First-principles data

Compound; Case; Method; Result
second transition state in the aqueous cleavage of the Si-N bond of Si(NH2)-NH at a corner of the cage Si4(NH)6, whose other corners bear H (a cluster model of silicon nitride) by water; "3 further explicit waters, in pure water, associative path; at this point: Si-N breaks"; B3LYP-D4/C-PCM; "Si(central)–N(leaving) bond length 2.320 Å; magnitude of the imaginary wavenumber 171 cm-1"
second intermediate in the aqueous cleavage of the Si-N bond of Si(NH2)3-NH2 (a cluster model of silicon nitride) by two HF; "3 further explicit waters, etchant at 1 mol/L, its parts already together, associative path; at this point: adduct"; B3LYP-D4/C-PCM; "Si(central)–N(leaving) bond length 1.976 Å; silicon–fluorine distance in the new bond 1.701 Å; angle between the newly formed bond and the leaving-group bond 175 degrees"
second transition state (TS2) for breaking the Si-N bond of the Si3N4 model cluster Si(NHSiH₃)₂(NH₂)-NHSiH₃ with OH⁻(aq); "3 further explicit waters, etchant at 1 mol/L, associative path; at this point: H transfer"; B3LYP-D4/C-PCM; "Si(central)–N(leaving) bond length 1.993 Å; magnitude of the imaginary wavenumber 1070 cm-1"
sixth transition state in the aqueous cleavage of the Si-N bond of Si(NH2)2F-NHSiH3 (a cluster model of silicon nitride) by HF2⁻; "4 further explicit waters, etchant at 1 mol/L, associative path; at this point: Si-N breaks"; B3LYP-D4/C-PCM; "Si(central)–N(leaving) bond length 2.642 Å; magnitude of the imaginary wavenumber 80 cm-1"
second TS in the Si-N bond-breaking reaction of the SiCN model cluster Si(CH₃)(OH)₂-NHSiH₃ with HF₂⁻(aq); "3 further explicit waters, etchant at 1 mol/L, associative path; at this point: Si-N breaks"; B3LYP-D4/C-PCM; "Si(central)–N(leaving) bond length 2.421 Å; magnitude of the imaginary wavenumber 144 cm-1"
first TS along the Si-N cleavage path for attack of HF on the silicon nitride model cluster Si(NHSiH₃)(NH₂)₂-NHSiH₃ (solvent: water); "3 further explicit waters, etchant at 1 mol/L, associative path; at this point: Si-F forms"; B3LYP-D4/C-PCM; "Si(central)–N(leaving) bond length 1.711 Å; magnitude of the imaginary wavenumber 101 cm-1; interatomic distance r(Si-F) for the developing bond 2.309 Å; angle between the incoming and leaving groups at the reaction center 80 degrees"
second intermediate species in Si–N bond rupture via HF attack on Si(NHSiH₃)₂(NH₂)-NH₂ (a molecular model of silicon nitride) in water; "3 further explicit waters, etchant at 1 mol/L, associative path; at this point: adduct"; B3LYP-D4/C-PCM; "Si(central)–N(leaving) bond length 1.990 Å; silicon–fluorine distance in the new bond 1.740 Å; angle between the newly formed bond and the leaving-group bond 180 degrees"
second transition state in the aqueous cleavage of the Si-N bond of Si(OH)3-N(SiH3)2 (a cluster model of silicon nitride) by OH⁻ with N(CH3)4⁺; "3 further explicit waters, etchant at 1 mol/L, its parts already together, associative path; at this point: Si-N breaks and H transfer"; B3LYP-D4/C-PCM; "Si(central)–N(leaving) bond length 2.371 Å; magnitude of the imaginary wavenumber 195 cm-1"